Calculated properties

When K4YSb3Te8 in R-3m, rhombohedral is calculated with r2SCAN+rVV10, the total magnetic moment per atom is 0.00 μ_B/atom.
We ran DFT-r2SCAN on Ni3Ga2Ge in P-6m2, hexagonal and found that its total magnetic moment per atom is 0.00 μ_B/atom.
When Ca6Si3O11(OH)2 in P-1, triclinic is calculated with DFT-r2SCAN, the total magnetic moment per atom is 0.00 μ_B/atom.
When MgHfNb6O11 in P21/m is calculated with r2SCAN0, the total magnetic moment per atom is 0.00 μ_B/atom.
When zinc-blende BePo in F-43m is calculated with r2SCAN+rVV10, the total magnetic moment per atom is 0.00 μ_B/atom.
When NiTe3 in P-3m1, trigonal is calculated with r2SCAN+rVV10, the total magnetic moment per atom is 0.00 μ_B/atom.
When Co3Ni2Pt in C2/m, monoclinic is calculated with DFT-r2SCAN, the total magnetic moment per atom is 1.24 μ_B/atom.
When LaSbN2 in Cc, monoclinic is calculated with DFT-r2SCAN, the total magnetic moment per atom is 0.00 μ_B/atom.
When Sr5Ti7O19 in Pmma, orthorhombic is calculated with r2SCAN+U, the total magnetic moment per atom is 0.00 μ_B/atom.
When K2Pt8P in Amm2, orthorhombic is calculated with DFT-r2SCAN, the total magnetic moment per atom is 0.00 μ_B/atom.
We ran r2SCAN+rVV10 on LiGdHg2Cd12S16 in Cm, monoclinic (remark: the magnetic order is undecided) and found that its total magnetic moment per atom is 0.22 μ_B/atom.
We ran DFT-r2SCAN on Zr3Ni6Al2 in Im-3m, cubic and found that its total magnetic moment per atom is 0.00 μ_B/atom.
We ran r2SCAN+rVV10 on KHg2AlS4 in I-42m, tetragonal and found that its total magnetic moment per atom is 0.00 μ_B/atom.
We ran DFT-r2SCAN on ScAlHf3MoN6 in C2, monoclinic and found that its total magnetic moment per atom is 0.00 μ_B/atom.
When MoIrSi in Pnma, orthorhombic is calculated with DFT-r2SCAN, the total magnetic moment per atom is 0.00 μ_B/atom.
When graţianite (Bi2MnS4) is calculated with r2SCAN+rVV10, the total magnetic moment per atom is 0.00 μ_B/atom.
When TmCuZn2O4 in P-3m1, trigonal is calculated with DFT-r2SCAN (remark: 4f moments left out), the total magnetic moment per atom is 0.00 μ_B/atom.
We ran DFT-r2SCAN on beta1-Cu3Al and found that its total magnetic moment per atom is 0.00 μ_B/atom.
When SrCd2As6O18 in R-3m, rhombohedral is calculated with r2SCAN+rVV10, the total magnetic moment per atom is 0.00 μ_B/atom.
When barite-type SrSO4 is calculated with DFT-r2SCAN, the total magnetic moment per atom is 0.00 μ_B/atom.
When Nd2O3 in R-3c, rhombohedral is calculated with DFT-HSE06 (remark: 4f moments left out), the total magnetic moment per atom is 0.00 μ_B/atom.
When Os2As3Se in C2/m, monoclinic is calculated with r2SCAN+rVV10, the total magnetic moment per atom is 0.00 μ_B/atom.
When Sr5RuO8 in Pbam, orthorhombic is calculated with DFT-PBEsol, the total magnetic moment per atom is 0.14 μ_B/atom.
When CdSb2 in I4122, tetragonal is calculated with r2SCAN+rVV10, the total magnetic moment per atom is 0.00 μ_B/atom.
We ran DFT-r2SCAN on NbMoCo2Si2 in Pmn21, orthorhombic (remark: the magnetic order is undecided) and found that its total magnetic moment per atom is 0.09 μ_B/atom.
When K2Ti3O7 in P21/m, monoclinic is calculated with DFT-r2SCAN, the total magnetic moment per atom is 0.00 μ_B/atom.
We ran DFT-r2SCAN on BaPd2Sn in Pmmn, orthorhombic and found that its total magnetic moment per atom is 0.00 μ_B/atom.
We ran r2SCAN+rVV10 on Li2Mg5BeIn2Te10 in P1 and found that its total magnetic moment per atom is 0.00 μ_B/atom.
When RuReSiO8 in C2221 is calculated with r2SCAN+rVV10, the total magnetic moment per atom is 0.00 μ_B/atom.
When Mn3Pd2 in P2/m, monoclinic is calculated with r2SCAN+rVV10, the total magnetic moment per atom is 0.00 μ_B/atom.
We ran DFT-r2SCAN on NaTcO2 in R-3m, rhombohedral (remark: the magnetic order is undecided) and found that its total magnetic moment per atom is 0.50 μ_B/atom.
We ran r2SCAN+U on SrZnMn(PO4)2 in P-1, triclinic and found that its total magnetic moment per atom is 0.00 μ_B/atom.